Simulation summary

With optB88-vdW//r2SCAN+rVV10, we obtain for the reaction Ir(acac)3 → C15H20IrO6* + H* (by C-H scission; Ir(acac)3 = tris(acetylacetonato)iridium) at a full inhibitor layer of (dimethylamino)trimethylsilane (bound by SiMe3(NMe2) → SiC5H14N* + ½ H2; 1.9 per nm²), less one molecule per cell, on Ru (0001), bare (1.57 nm² supercell) (remark: not checked against measurements) a transition-state energy referenced to the reactants at infinite separation of -0.95 eV, a surface reaction barrier starting from the adsorbed state of 0.08 eV, a shift of the transition-state energy by the inhibitor, inhibited less uninhibited surface, each at its best site of 1.35 eV and an energy change of reaction from isolated reactants to adsorbed products of -1.41 eV.

Calculations on (cyclopentadienyl)tris(dimethylamido)hafnium adsorbed on monoclinic HfO2(-111) hydroxylated to 2.3 OH/nm² at terminal sites and 2.3 OH/nm² at bridging sites (1.31 nm² supercell) with transition-state theory on HSE06-D3(BJ)//r2SCAN+rVV10 (remark: not checked against measurements) yield an Arrhenius activation energy E_a,des for desorption of the intact molecule, T = 250 °C of 1.47 eV, a log10 of the molecular desorption rate constant in s⁻¹ at 150 °C of 4.5, a log10 of the molecular desorption rate constant in s⁻¹ at 250 °C of 7.9, a log10 of the molecular desorption rate constant in s⁻¹ at 350 °C of 10.1 and a log10 of the molecular desorption rate constant in s⁻¹ at 450 °C of 11.7.